Calculated properties

- ordered Mg$_{0.5}$Hg$_{0.5}$S$_{0.25}$Se$_{0.75}$ (P3m1): DFT (LDA) (remark: doubtful: the gap is so narrow that the bands may be crossed or inverted) computed band-gap energy 0.1 eV
- HgSnBi$_{2}$ (P4/mmm): DFT-PBEsol formation energy per atom 0.1 eV atom⁻¹
- CuS$_{2}$ (R-3m): DFT (LDA) softest optical mode frequency at q = 0 (negative if unstable) 140.2 cm⁻¹
- NaLaNb2O6 (P4/mmm): MACE-MPA-0 (machine-learned potential) bulk elastic modulus 186 GPa
- Zn2SbMn3O8 (R-3m): DFT-PBEsol (remark: not the ground state) speed of sound (shear waves, polycrystal) 3.045 km/s, elastic Debye temperature θ$_{D}$ 451.8 K
- LaNiO$_{3}$ (P4/mbm): r2SCAN+rVV10 net magnetization 0.2 Bohr magnetons per atom
- Fe$_{2}$Co$_{2}$Ga (R-3m): DFT-r2SCAN polycrystalline longitudinal sound velocity 5.936 km/s, speed of sound (shear waves, polycrystal) 3.338 km/s, elastic Debye temperature θ$_{D}$ 487.1 K
- TlYbBr3 (Pm-3m): r2SCAN+SOC formation energy per atom -1.9 eV atom⁻¹
- NaFeH3 (P63/mmc), spins 90° spiral: DFT-HSE06 net magnetization 0.0 Bohr magnetons per atom
- Hf$_{2}$ReMn$_{3}$ (R-3m): MACE-MPA-0 (machine-learned potential) bulk elastic modulus 196 GPa
- Sc$_{2}$Rh$_{4}$CdAl (P4/mmm): DFT-PBEsol volume 15 A^3/atom
- Ba$_{2}$TiNbO$_{6}$ (P4/mmm): WC computed band-gap energy 0.0 eV
- NbIr$_{2}$ (Fd-3m): DFT-r2SCAN density 16.58 g/cm^3, mean nearest-neighbour distance 2.714 Å, a 7.259 Å, ⟨d⟩ from the Ir site to its 6 NNs 2.566 Å
- Cu$_{3}$Co$_{2}$PtNi$_{2}$ (Fmmm): EAM (force field) VRH shear modulus G 67.19 GPa, E$_{VRH}$ 179.0 GPa, ν$_{VRH}$ 0.332, polycrystalline longitudinal sound velocity 4.863 km/s, speed of sound (shear waves, polycrystal) 2.440 km/s, elastic Debye temperature θ$_{D}$ 361.8 K
- YPt5As (P4/mmm): PET-OMat-S (machine-learned potential) elastic stiffness coefficient c$_{44}$ 50.99 GPa, ν$_{VRH}$ 0.352, polycrystalline longitudinal sound velocity 3.969 km/s, speed of sound (shear waves, polycrystal) 1.895 km/s, elastic Debye temperature θ$_{D}$ 245.0 K
- CoNiAs (F-43m): DFT-r2SCAN near-Fermi-level density of states (DOS, window half-width ≈ 0.2 eV) 0.745 states/eV per atom, mean magnitude of the group velocity on the Fermi surface 3.145 10⁵ m/s, ΔE relative to P-62m -28.26 meV/atom